Simulation summary

Task: estimate the HISS result for ordered GaAs0.5Sb0.5 (space group P3m1).
Answer: calculated min. direct gap 0.555 eV
When GaAs0.5Sb0.5 (alloy, F-43m) is measured, the band gap is 0.81 eV.

Q: What does r²SCAN+D3(BJ) give for W2ReS5Te (space group Cm)?
A: The heat of formation is -0.67 eV/atom.

Task: estimate the GGA-PBEsol result for CdBe4S2Se3 (space group Imm2) (-3% uniaxial strain along [010]) (remark: without LO-TO splitting).
Answer: highest phonon wavenumber at q = 0 (without LO–TO splitting) 613 cm⁻¹

Q: What does LDA give for Rb2KTeH (space group P4/mmm)?
A: The heat of formation is -0.75 eV/atom.